Computed values

r²SCAN+rVV10 run on unsupported 6-cation-layer HfO2 (001) slab cleaved from the antipolar Pbca phase, indexed on a 10.0 × 5.2 × 5.0 Å cell, bare, doped with 1 Si for Hf per 52 Å² cell, dopants in the outermost cation layer (remark: not checked against measurements) finished: avg. effective CN of Si = 4.9, average bond length around silicon = 1.728 Å, average Bader charge on the silicon atoms = 3.21 e, mean bond-vector change far from the dopant atoms = 0.01 Å